r2SCAN+U shifted to the HSE06 gap predicts that sodium cerium bromide (Na3CeBr6) (space group C2) has a refractive index approximately perpendicular to (001) at a wavelength of 589 nm of 1.63, a 589 nm refractive index along an indicatrix axis inclined at 5° to a of 1.64 and a b-axis refractive index at 589 nm of 1.65. r²SCAN gives the Sc-Pt-Au compound ScPt2Au (space group P4/mmm) a V_zz at the Sc nucleus of -0.91 ×10²¹ V/m², an asymmetry parameter η of the Sc EFG tensor of 0.00, a magnitude of e²qQ/h at the Sc site of 4.83 MHz and a frequency of the uppermost Sc NQR line of 1.04 MHz. r²SCAN predicts that the Sc-Rh-In-Al compound Sc3RhIn2Al3 (space group P-62m) has a cell volume per atom of 19 A^3/atom. HSE06 predicts that Er211 (BaEr2CuO5) (space group Pnma) (remark: 4f moments left out) has a largest magnitude of the magnetisation integrated over one Cu-centred atomic sphere of 0.71 μ_B. r²SCAN gives Y6RhIn2 (space group P-62m) a cell volume per atom of 28 A^3/atom. r²SCAN predicts that the Zr-Cr-Al compound ZrCrAl5 (space group P4/mmm) has a reflectivity (450 nm) of 48 %, a reflectivity (550 nm) of 47 %, a reflectivity (633 nm) of 48 % and a reflectivity (650 nm) of 48 %. r²SCAN predicts that ScMg2Ag (space group F-43m) has a density of states at the Fermi energy of 0.52 per eV per atom. r²SCAN gives Y3Ge6N11 (space group P4bm) a N 2p orbital occupancy per atom of 4.3 and a N 2p-band center vs. VBM (occupied states) of -2.53 eV. r²SCAN predicts that scandium cobalt germanide (Sc2Co3Ge5) (space group C2/c) has a density of states at the Fermi energy of 0.35 per eV per atom. r2SCAN+rVV10 gives ScH2Cl3 (space group P6_3/mmc) an n-type DOS effective mass of 1.7 m_e, a N_C (300 K) of 5.5e+19 cm^-3, an E_CB2 − E_CB1 of 1.11 eV, a hole eff. mass of 2.4 m_e, a m_dh* of 2.3 m_e and an effective density of states in the valence band at 300 K of 8.7e+19 cm^-3. r²SCAN predicts that yttrium fluoride (YF3) (space group P6_3/m) has a shear modulus G of 38.0 GPa, an E of 97.8 GPa, a Poisson's ratio σ of 0.29, a mass per unit volume of 4.54 g/cm³, a bulk modulus of 73.6 GPa and an A_U of 1.0. Measurements on YF3 (Pnma) find a density of 5.069 g/cm³. r²SCAN gives ZrMn2CP (space group Cmcm) a shortest Mn–C distance of 1.85 Å, a shortest Mn–P distance of 2.30 Å and a shortest Zr–C distance of 2.44 Å. r²SCAN predicts that Y4Ir3Ga16 (space group P4/mmm) has a 4d-projected local density of states at the Fermi level per eV per yttrium atom of 0.17, a 5d-projected local density of states at the Fermi level per eV per iridium atom of 0.14, a 4s-projected local density of states at the Fermi level per eV per gallium atom of 0.020 and a 4p-projected local density of states at the Fermi level per eV per gallium atom of 0.11. r²SCAN predicts that Y4CPSe2 (space group P2/m) has an Y 4d orbital occupancy per atom of 2.0, a C 2p orbital occupancy per atom of 3.4, a barycentre of the filled part of the C 2p band referenced to the Fermi energy of -2.02 eV, a P 3p orbital occupancy per atom of 4.0, a barycentre of the filled part of the P 3p band referenced to the Fermi energy of -3.23 eV and a Se 4p orbital occupancy per atom of 4.7. r2SCAN+rVV10 predicts that cesium magnesium zinc antimonide (Cs2MgZnSb2) (space group Ibam) has a Sb 5p orbital occupancy per atom of 4.8 and a Sb 5p-band center vs. VBM (occupied states) of -1.73 eV. r2SCAN+rVV10 predicts that cesium cerium sulfide (CsCeS3) (space group C2/m) has a cell volume per atom of 30 A^3/atom.